Calculated properties

wurtzite AlN (P6_3mc), magnesium interstitial, neutral defects at 1e20 cm⁻³ by r2SCAN + T-matrix and Boltzmann transport (remark: this method missed its lab check) => mean phonon-defect scattering rate (2 THz) 1.2 ns⁻¹, mean phonon-defect scattering rate (3 THz) 9.6 ns⁻¹, mean phonon-defect scattering rate (4 THz) 130 ns⁻¹, mean phonon-defect scattering rate (6 THz) 240 ns⁻¹, mean phonon-defect scattering rate (8 THz) 210 ns⁻¹, mean phonon-defect scattering rate (12 THz) 240 ns⁻¹